Simulation summary

* Al at the Σ13 (31-40)[0001] symmetric tilt grain boundary in hcp Ru, one solute atom per 0.83 nm²: GGA-PBEsol (remark: the same calculation in r2SCAN missed its lab check) minimum segregation energy over all sites, relative to a substitutional site in bulk Ru (negative if bound) -0.80 eV